First-principles data

| Compound | Space group | Functional | κ_L along a at 300 K (BTE, r2SCAN) [W/(m·K)] | b-axis κ_l at T = 300 K obtained by solving the BTE with the r²SCAN functional [W/(m·K)] | r2SCAN BTE lattice thermal conductivity along c at 300 K [W/(m·K)] | Phonon MFP at 50% of cumulative κ_L at 300 K from the Boltzmann transport equation with r2SCAN [nm] | Isotope-pure κ_ph at T = 300 K, averaged over directions (BTE, r2SCAN) [W/(m·K)] | Four-phonon scattering rate of heat-carrying phonons normalized to their total rate at 300 K (Boltzmann equation, r2SCAN functional) [%] |
|---|---|---|---|---|---|---|---|---|
| ilmenite-type MgGeO3 | R-3 | DFT-r2SCAN | 18.23 | 18.23 | 14.46 | 68.5 | 17.43 | 3.0 |
| orthorhombic BiO5P | No. 19 | DFT-r2SCAN | 4.88 | 2.75 | 3.46 | 42.0 | 3.71 | 10.8 |
| CsLiCdTe2 | I-4m2 | r2SCAN+rVV10 | 1.49 | 1.49 | 0.94 | 17.5 | 1.32 | 20.0 |
| fergusonite NbLuO4 | - | DFT-r2SCAN | 5.43 | 4.04 | 5.29 | 19.7 | 4.95 | 6.9 |